Computed values

Within HSE06 ΔSCF on r2SCAN geometries, an O atom (of a hydroxyl; neighbours Zn at 1.90 Å (which has 4 O), In at 2.15 Å (5 O); H at 0.989 Å; 0.99 Å from the defect) at interstitial H (charge -1; as a hydroxyl; nearest metals Zn at 2.6 Å, In at 2.8 Å, In at 2.8 Å, Zn at 2.9 Å and Zn at 3.1 Å) in low-density amorphous InGaZnO$_4$ (4.75 g/cm³) (remark: a learned potential made the glass; it may ionize in a larger cell; metals trap two of the electrons, and in HSE06 such forms are almost never as stable as charge +1; without the cell's charged background, about 0.2 eV higher per unit of positive charge) is found to have an O 1s binding energy relative to the average for oxygen in the defect-free film of -0.02 eV.